{"formula": "NH2- and NH-covered beta-phase Si3N4(0001) (6.0 and 6.0 per nm², respectively)", "case": "N atom (in C6H16HfN2; bonded to 2 C and Hf; one of 2 alike) of the adsorbed product of the step N-H* + N-Hf(NEtMe)3* → (N)2Hf(NEtMe)2* + HNEtMe (earlier: Hf(NEtMe)4 binds at N-H and loses NEtMe as HNEtMe), areal coverage of 0.67 per square nanometer", "xc": "r2SCAN+rVV10", "remark": "the product may have lower forms", "d_N-C [Å]": 1.45, "d_N-Hf [Å]": 2.05, "height along the surface normal, measured from the adsorbate-free slab's topmost heavy atom [Å]": 2.3}
{"formula": "α-cristobalite SiO2 (101) with silanol number α_OH = 4.9 nm⁻² (single silanols)", "case": "N atom (in C2H7NSi; bonded to 2 C and Si; accepting an H bond from O) of the adsorbed product of the step O-SiH(NMe2)2* + H → O-SiH(NMe2)* + HNMe2 (earlier: SiH(NMe2)3 binds at O-H and loses NMe2 as HNMe2), areal coverage of 0.61 per square nanometer", "xc": "r2SCAN+rVV10", "remark": "the product may have lower forms", "d_N-C [Å]": 1.47, "d_N-Si [Å]": 1.75, "H-to-acceptor distance in the hydrogen bond received from oxygen [Å]": 1.65, "height along the surface normal, measured from the adsorbate-free slab's topmost heavy atom [Å]": 1.7}